First-principles data

With a calculation of effective masses (r2SCAN on HSE06's structure, without spin-orbit coupling), we obtain for Pb2MgTeO6 in R-3 an average effective mass of holes with the r²SCAN functional of 1.42 m0, a conduction-band density of states effective mass of 0.62 m0, a m*_e along the lightest axis of 0.55 m0, a m*_e along the heaviest axis of 0.68 m0, an interband spacing to the next-higher band at the electron band edge of 3.78 eV and a hole DOS mass of 4.59 m0.
Calculations on CaAl2P2 in P63/mmc with r2SCAN with independent particles and HSE06's gap, where absorption reaches 1 per μm (remark: by direct transitions alone, 1.64 eV above the indirect gap) yield a threshold energy hν for an absorption coefficient of 1 per micron of 2.49 eV.
With r2SCAN, we obtain for tetragonal Ti2Sn in I4/mmm a calculated E_g of 0.0 eV.
Calculations on orthorhombic NaLi2AgSe2 in Ibam with a calculation of effective masses (r2SCAN on HSE06's structure, without spin-orbit coupling) yield a m_h* along the lightest direction of 0.76 m0, a hole effective mass in the heaviest direction of 1.08 m0, a separation ΔE between the top valence band and the next lower band at the hole band edge of 0.14 eV, a smallest vertical gap to the next band up among states near the conduction band edge of 0.39 eV and a minimum energy spacing between the highest and second-highest valence bands near the band edge of 0.09 eV.
Calculations on rhombohedral KNa2BiF6 in R3 with G0W0 with spin-orbit coupling yield a calculated E_g of 7.8 eV.
With r2SCAN, we obtain for Ra3Ga3NbSi2O14 in P321 a hydrostatic piezoelectric charge coefficient of 0.0 pC/N, a largest shear piezoelectric strain constant of 13.3 pC/N and a max. thickness-shear k² of 6.2 %.
With HSE06, we obtain for orthorhombic NaBeH3 in P212121 a V/N of 10 Å³/atom.
Calculations on tetragonal KAlO2 in I-42d with r2SCAN (remark: without LO-TO splitting) yield a maximum zone-center phonon frequency (no LO-TO splitting) of 862 cm-1.
With r2SCAN, we obtain for trigonal InZrSe2 in P-3m1 a formation enthalpy of -1.1 eV/atom.
Calculations on monoclinic CsSn(CO3)F in Cm with G0W0@r2SCAN yield a minimum over k of E_c(k) − E_v(k) in r2SCAN-based G0W0 of 6.54 eV and a G₀W₀/r²SCAN gap difference E_g(direct) − E_g(fundamental) of 0.66 eV.
With r2SCAN with independent particles and r2SCAN's gap, we obtain for orthorhombic RbGeSiH in Pmn21 an IPA optical dielectric constant of 7.94 and a difference in optical absorption threshold between polarizations of 0.07 eV.
With HSE06, we obtain for Mg3ZnTe4 in I-42m a calculated smallest direct band-gap energy E_g,dir of 3.00 eV.
Calculations on tetragonal La5Ga3 in I4/mcm with r2SCAN yield a formation enthalpy of -0.5 eV/atom.
Calculations on hexagonal CsZnSb in P63/mmc with optB86b-vdW yield a V/N of 36 Å³/atom.
Calculations on CoScO3 in R3c with r2SCAN yield a V/N of 10 Å³/atom.
With r2SCAN, we obtain for monoclinic Li3LaO3 in P21/m a net spin moment of 0.0 μ_B/atom.
With r2SCAN, we obtain for rhombohedral K4MgCl6 in R-3c an ε_∞ (r2SCAN) of 2.40.
Calculations on monoclinic TlYGe2O7 in C2 with HSE06 yield a V/N of 14 Å³/atom.
With the Bethe-Salpeter equation (on r2SCAN's bands), we obtain for LiBeB4N5 in C2/c a Bethe-Salpeter binding energy E_b of the first singlet exciton of 0.855 eV, a splitting between the lowest singlet and the lowest bright exciton of 0.000 meV, a splitting between the lowest singlet and the first non-dark singlet of 0.000 meV, a total oscillator strength density of the lowest-lying bright exciton of 4.04 per nm³, a polarization-maximized oscillator strength of the lowest bright excitonic transition of 12.1 per nm³ and a ΔE_ST of 137.3 meV.
Calculations on tetragonal Zr4PdZn in I422 with r2SCAN yield a solar absorptance of a flat surface of 35 %, a localised surface plasmon Q factor (−ε_1/ε_2) for 633 nm light of 0.44, a 633 nm reflectivity of 62 % and a visible light transmittance of a film 10 nm thick of 25 %.
Calculations on cubic LiCa2Pt in Fm-3m with r2SCAN, for the best-conducting or the mean polarisation (remark: above a zero of ε1 at 2.71 eV that is too damped to count) yield a lowest plasmon energy for the electric field along the most conductive direction or averaged over directions of 5.48 eV.
With PBEsol, we obtain for cubic ScMgPt2 in Fm-3m (wavelength: 633, thickness: 10) a lowest plasma energy E_p over electric-field directions of 7.40 eV, a ratio of the two largest principal plasma energies (smaller/larger) of 1, a 633 nm reflectivity of 73 %, a localised surface plasmon Q factor (−ε_1/ε_2) for 633 nm light of 1.67, a lightness L* of 78 and an a* of 11.
With r2SCAN+D4, we obtain for LiNb3I8 in P3m1 an average electron effective mass of 14.46 m0.
With r2SCAN, we obtain for monoclinic NaNb3O8 in Cm a static relative permittivity of 46.